Formula & Symmetry & Theory & Mixing energy relative to CsO and RbO in the Immm structure [meV per atom] \\
\hline
ordered Cs$_{0.5}$Rb$_{0.5}$O & Imm2 & RPBE & 4.851 \\